Computed values

According to r2SCAN meta-GGA, Sn₂Au₃Ag₂ (#2) has a DOS at the Fermi level (SOC included) of 0.30 per eV per atom.
According to r2SCAN meta-GGA, Bi₂Sc₆As (#189) has a logarithmic volume derivative of the magnetic moment of 1.42 and a bulk modulus −V(∂P/∂V) of 77.2 GPa.
At the r2SCAN meta-GGA level, Sr2Cu4ZnGe3 (P-4m2) shows an abs(CQ) for Zn of 6.91 MHz and a maximum zinc nuclear quadrupole resonance (NQR) frequency of 2.07 MHz.
At the r2SCAN meta-GGA level, Ga₃RuZr₃ (#12) shows a perceptual lightness L* of 75, an a* (CIELAB colour) of 1, a CIELAB b* of 3 and a CIELAB chroma C* of 3.